{"compound": "Ni2PdCoTe6", "space_group": "R3", "method": "DFT-PBEsol", "a [Å]": 6.785, "lattice parameter c [Å]": 15.80}
{"compound": "ZnCd3S2Te2", "space_group": "Pmm2", "system": "I-on-Te substitution (next to 2 Cd and 2 Zn), 1 out of 8", "method": "DFT-r2SCAN", "a [Å]": 4.284, "lattice parameter b [Å]": 4.377, "lattice parameter c [Å]": 12.31, "⟨d_NN⟩ (dopant site, 4-fold coordination) [Å]": 2.962, "relative change in volume per atom [%]": 1.732}
{"compound": "Mn2IrRhCo2Al2", "space_group": "P-4m2", "method": "DFT-r2SCAN", "a [Å]": 4.152, "lattice parameter c [Å]": 5.866}
{"compound": "Mo2Ru3Ni3", "space_group": "P-6m2", "system": "Ag substituting for Ru, 1 in 9", "method": "DFT-r2SCAN", "a [Å]": 5.369, "lattice parameter c [Å]": 4.190, "⟨d_NN⟩ (dopant site, 12-fold coordination) [Å]": 2.682, "relative change in volume per atom [%]": 0.980}
{"compound": "Na5CuAs2", "space_group": "C2/m", "method": "DFT-PBEsol", "a [Å]": 8.693, "lattice parameter b [Å]": 5.021, "lattice parameter c [Å]": 8.682, "ρ [g/cm³]": 3.053, "⟨d_NN⟩ [Å]": 2.747, "mean bond length at the Cu site for 2-fold coordination [Å]": 2.284}
{"compound": "NiIn2Co5", "space_group": "Cm", "method": "DFT-PBEsol", "a [Å]": 4.735, "lattice parameter b [Å]": 2.737, "lattice parameter c [Å]": 16.25, "ρ [g/cm³]": 9.239, "⟨d_NN⟩ [Å]": 2.486, "mean bond length at the In site for 12-fold coordination [Å]": 2.726}
{"compound": "SrLaNi10", "space_group": "Pmmm", "method": "DFT-PBEsol", "a [Å]": 3.899, "lattice parameter b [Å]": 4.944, "lattice parameter c [Å]": 8.557}
{"compound": "inverse trirutile V2WO6", "experiment": "a = 4.621, c = 8.886 Å (trirutile)", "method": "DFT-r2SCAN", "a [Å]": 4.622, "lattice parameter c [Å]": 8.864}
{"compound": "GaAgTe2", "space_group": "I-42d", "system": "Ge-on-Ga substitution, 1 out of 8", "method": "DFT-r2SCAN", "a [Å]": 6.377, "lattice parameter c [Å]": 12.19, "⟨d_NN⟩ (dopant site, 4-fold coordination) [Å]": 2.748, "relative change in volume per atom [%]": 0.927}
{"compound": "Ta2Li2Se3S", "space_group": "P3m1", "system": "P-on-Se substitution (site 3 of 3), 1 out of 12", "method": "DFT-r2SCAN", "a [Å]": 3.466, "lattice parameter c [Å]": 13.37, "⟨d_NN⟩ (dopant site, 6-fold coordination) [Å]": 2.534, "relative change in volume per atom [%]": -0.188}
{"compound": "Nb2IrRh", "space_group": "P4/mmm", "system": "Ni substituting for Rh, 25% Ni", "method": "DFT-r2SCAN", "a [Å]": 4.015, "lattice parameter c [Å]": 3.860, "⟨d_NN⟩ (dopant site, 12-fold coordination) [Å]": 2.783, "relative change in volume per atom [%]": -1.181}
{"compound": "Ni5Pd2PtSi4", "space_group": "Pm", "system": "As-on-Si substitution (next to 5 Ni, 2 Pd and 2 Pt), 1 out of 8", "method": "DFT-r2SCAN", "a [Å]": 6.115, "lattice parameter b [Å]": 3.485, "lattice parameter c [Å]": 7.008, "⟨d_NN⟩ (dopant site, 9-fold coordination) [Å]": 2.502, "relative change in volume per atom [%]": 1.573}